gaseous Mo(OH), name: hydroxomolybdenum
functional: ωB97M-V without VV10//ωB97X-D3(BJ)
net dipole moment: 2.23 D

bare Si(100) slab with p(2×2) dimer buckling, C atom (in C5H7O; bonded to O and 2 C) of reacted acetylacetone (enol) (split into C5H7O (on Si) and OH (on Si)), at a coverage of 0.85/nm²
functional: r2SCAN+rVV10
remark: other products may be lower
carbon–oxygen bond length: 1.28 Å
shortest C–C bond: 1.42 Å
longest C–C bond: 1.49 Å
Δz above the uppermost heavy atom of the adsorbate-free surface: 2.0 Å

C impurity at the (11-21) symmetric tilt boundary with [1-100] tilt axis in hexagonal close-packed Ru, Γ = 1/0.84 atoms/nm²
functional: r²SCAN
remark: only its sign was checked against measurements; the host has moments that may be an artifact
solute-induced change in the work of separation per solute atom in the Rice-Wang model, solute staying where cleavage leaves it (negative = embrittling): -1.30 eV
areal change in separation energy caused by the solute, with no solute rearrangement to other sites on the fracture surface: -0.25 J/m²

Nb2OsB2 (#128), after r2SCAN structural relaxation
functional: r2SCAN+SOC + Boltzmann transport with a constant relaxation time
remark: the same calculation in r2SCAN missed its lab check on Hall coefficients for a constant mean free path
initial slope dρ_H/dB of the ordinary Hall resistivity for B ∥ a at 295 K (negative if electron-like): 5.28 ×10⁻¹⁰ m³/C
normal Hall coefficient at 295 K in a weak magnetic field parallel to c (negative for n-type conduction): -9.99 ×10⁻¹⁰ m³/C
ordinary Hall effect (OHE) coefficient averaged over orientations at 295 K (weak field, negative for electrons): 0.185 ×10⁻¹⁰ m³/C

short-circuited metal-ferroelectric-metal capacitor of P4mm BaTiO3(001) with VO2-terminated SrVO3(001) as the metal, 17 cation planes thick, ending in BaO, cubic perovskite SrVO3 strained to fit the film, abrupt single-domain model, planes counted from the interface that the polarization points away from
functional: r2SCAN+rVV10
remark: not checked against measurements
out-of-plane polar off-centering of cations relative to anions in cation plane 1: 0.11 Å
out-of-plane polar off-centering of cations relative to anions in cation plane 2: 0.11 Å
out-of-plane polar off-centering of cations relative to anions in cation plane 3: 0.09 Å
out-of-plane polar off-centering of cations relative to anions in cation plane 4: 0.11 Å
out-of-plane polar off-centering of cations relative to anions in cation plane 5: 0.09 Å
out-of-plane polar off-centering of cations relative to anions in cation plane 6: 0.11 Å

MgO, substitutional As on the O site (AsO)
functional: HSE06
closest arsenic–magnesium distance, charge state +1: 2.36 Å
As displacement from the ideal lattice site, charge state +1: 0.00 Å
closest arsenic–magnesium distance, charge state 0: 2.33 Å
As displacement from the ideal lattice site, charge state 0: 0.01 Å

gaseous Ni(dmap)2, 10 Pa in 100 Pa of N2, dmap: 1-dimethylamino-2-propoxide
functional: unimolecular rate theory on PBE0-D3(BJ)
remark: the same calculation in ωB97M-V missed its lab check on main-group rates; faster routes may be missing; the fastest channel needs a change of spin, so may be far slower; a ground state's spin is unsure
log10(k_tot/s⁻¹) for one-step unimolecular decomposition at 100 °C: -8.0
log10(k_tot/s⁻¹) for one-step unimolecular decomposition at 200 °C: -3.3
log10(k_tot/s⁻¹) for one-step unimolecular decomposition at 300 °C: -0.3
log10(k_tot/s⁻¹) for one-step unimolecular decomposition at 400 °C: 1.8
temperature at which the total single-step unimolecular decomposition rate constant reaches 0.01 s⁻¹: 240 °C

gas-phase dissociative ionization e⁻ + MoCp2(OMe) → MoCp2⁺ + OCH3 + 2 e⁻
functional: r2SCAN-D4//ωB97X-D3(BJ)
remark: not checked against measurements
thermochemical threshold Eth(0 K): 8.50 eV

gas-phase reaction SnEt4 + NH3 → SnEt3(NH2) + C2H6
functional: transition-state theory on PBE0-D3(BJ)
remark: not checked against measurements; the barrier from the reactants' complex may be much higher
log10 of the pseudo-first-order rate constant in s⁻¹ at 100 Pa of co-reactant and 200 °C: -15.0
log10 of the pseudo-first-order rate constant in s⁻¹ at 100 Pa of co-reactant and 300 °C: -11.9
log10 of the pseudo-first-order rate constant in s⁻¹ at 100 Pa of co-reactant and 400 °C: -9.6

the aqueous cleavage of the Al-Sb bond of Al(OH)2(H2O)-SbH2 (a cluster model of AlSb) by OH⁻, 3 further explicit waters, etchant at 1 mol/L, hydrolysis
functional: ωB97M-V/SMD//B3LYP-D4
remark: this method missed its lab check; includes the metal's uptake of water; the metal may hold too few waters
Eel(reactant complex) − Eel(separated reactants): -145.9 kJ/mol
electronic energy of the first transition state relative to the separated reactants (Al-Sb breaks): -140.3 kJ/mol
electronic energy of the intermediate relative to the separated reactants (with the bond broken and no new group other than water on the metal): -149.7 kJ/mol
TS2 electronic energy (H transfer, vs. free reactants): -125.7 kJ/mol
product complex (PC) electronic energy relative to infinitely separated reactants: -196.9 kJ/mol

elementary step *Al(N(CH3)2)2 → *Al(N(CH3)2) + *N(CH3)2 over the Al–Sc-terminated Al3Sc (111) facet
functional: optB88-vdW//rev-vdW-DF2
remark: the same calculation in rev-vdW-DF2 missed its lab check
forward barrier Ea,fwd, referenced to the adsorbed reactant: 0.74 eV

amorphous Al2O3 bearing 7.2 OH groups per square nanometer, N atom (in C8H25MoN4; bonded to H, 2 C and Mo; donating an H bond to O) of reacted Mo(NMe2)4 (turned into C8H25MoN4 (with H from the slab, on O)), at a coverage of 0.90/nm²
functional: HSE06 ΔSCF on r2SCAN+rVV10 geometries
remark: its lab check passed, but had no case like this; one small patch, and a learned potential made the glass; the surface is metastable, as it has a lower form; other products may be lower
N 1s core ionization energy (relative to the vacuum level of the surface with no adsorbate, calibrated using one experimental peak): 405.05 eV

the aqueous cleavage of the Sn-O bond of Sn(OH)3-OSn(OH)3 (a cluster model of SnO2) by F⁻, 3 further explicit waters, etchant at 1 mol/L, a second alternative to the lowest path found, a path on which the metal first binds the new group
functional: PBE0-D3(BJ)/SMD//B3LYP-D4
remark: this method missed its lab check; the metal has fewer neighbors than in many solids, so may react far more easily than its film; the metal may hold too few waters; ωB97M-V's barriers on metals are below measured ones; forms with a further bridge, which can be much lower, were left out
free energy of activation ΔG_act (25 °C, max. rise from reactants or any prior minimum): 47.3 kJ/mol

W (Im-3m), randomly placed interstitial B atoms, 3.0 per 100 lattice sites
functional: r2SCAN on PBEsol geometries
electronic density of states at the Fermi energy, N(EF): 0.43 states/(eV atom)

amorphous In-Ga oxide (In:Ga = 3:1), O atom (bonded to 1 In and 2 Ga; 2.88 Å from the defect) at an O vacancy (charge +2; the missing O was bonded to 2 In and 2 Ga; nearest metals In at 2.2 Å, Ga at 2.4 Å, In at 2.5 Å, Ga at 2.6 Å and Ga at 3.4 Å)
functional: LAK on r2SCAN geometries
remark: such values missed their lab check; a learned potential made the glass; includes a lasting rearrangement of the glass
C_Q(¹⁷O): 4.53 MHz

Si0.5Ge0.5(100)-(2×1), with one H on each dimer atom, reaction Si-H* + Hf(NMe2)4 → Si-Hf(NMe2)3* + HNMe2 (Hf(NMe2)4 = tetrakis(dimethylamido)hafnium), 1.22 nm² cell
functional: r2SCAN+rVV10
remark: one random arrangement of the alloy
dTS(H–N) of the bond formed in the reaction: 1.32 Å
dTS(Hf–Si) of the bond formed in the reaction: 4.43 Å
dTS(Si–H) of the bond cleaved in the reaction: 1.82 Å
minimum possible magnitude of the transition state's imaginary frequency: 911 cm^-1

monoclinic HfO2 (#14), substitutional C on the O site (CO), O sublattice position coordinated by 3 Hf atoms, mean separation 2.08 Å, total spin magnetization 1 μB (charge state +5), 0 μB (charge state +4)
functional: HSE06
remark: it has rearranged away from the named sites; one charge is never the lowest (negative U); one vibration describes it poorly; from an extrapolated curve; such values missed their lab check
Huang–Rhys factor on the q = +5 potential energy surface, starting from the q = +4 structure: 62

Pt(OH)⁺ + OH + 2e⁻ channel in electron ionization of gas-phase Pt(OH)2
functional: ωB97M-V//ωB97X-D3(BJ)
remark: not checked against measurements; a ground state's spin is unsure
thermochemical threshold Eth(0 K): 12.56 eV

an isolated pair of neutral S and Bi atoms, lowest electronic state found, positive if the Bi end is positive
functional: scalar-relativistic r2SCAN
μ(R = 2.2 Å): 2.62 D

gas-phase reaction TeH(iPr) → Te + C3H8
functional: CCSD(T)//PBE0-D3(BJ)
remark: not checked against measurements; the products need a change of spin
Δ‡H at 298 K (one step): 155.5 kJ/mol

electron-attachment-induced cleavage of vapor-phase SeI4 into neutral SeI3 and the atomic iodine anion
functional: B2GP-PLYP-D3(BJ)//ωB97X-D3(BJ)
remark: not checked against measurements
thermochemical threshold Eth(0 K): -2.21 eV

short-circuited metal-ferroelectric-metal capacitor with (001)-oriented Pca21 Hf0.5Zr0.5O2 and TaN(110) electrodes, 8 cation planes thick, ordered alloy, rock-salt TaN strained to fit the film, abrupt single-domain model, polarization counted from cubic fluorite, at the interface that the polarization points toward
functional: r2SCAN+rVV10
remark: not checked against measurements; the film reconstructed here
number of contacts per unit area between film Hf and electrode N atoms: 3.8 per nm²
minimum d(Hf–N) across the interface (film Hf, electrode N): 2.22 Å
average length of interfacial contacts between Hf atoms of the film and N atoms of the electrode: 2.28 Å
number of contacts per unit area between film Zr and electrode Ta atoms: 15.1 per nm²
minimum d(Zr–Ta) across the interface (film Zr, electrode Ta): 2.79 Å
average length of interfacial contacts between Zr atoms of the film and Ta atoms of the electrode: 3.40 Å

B-doped wurtzite AlN with B on 4.17% of cation sites, (0001) epitaxial film, biaxial strain of -3%, alloy modelled by one Al46B2N48 SQS, spatially uniform P reversal passing through hexagonal BN-like layers
functional: HSE06 on r2SCAN+rVV10 geometries
calculated energy gap (at the transition state): 5.18 eV

BN (F-43m), C on B's site next to interstitial H, in its lowest form at each charge
functional: DD-r2SCAN
remark: not checked against measurements
V_rel (q = 0): 4.8 Å3
slope of the defect formation energy versus biaxial strain in the (001) plane (tensile positive) for charge state 0: -193 meV/%
strain derivative of the defect formation energy for uniaxial stress along [110] (tensile strain positive), charge state 0, minimum over defect orientations: -229 meV/%
strain derivative of the defect formation energy for uniaxial stress along [110] (tensile strain positive), charge state 0, maximum over defect orientations: 34 meV/%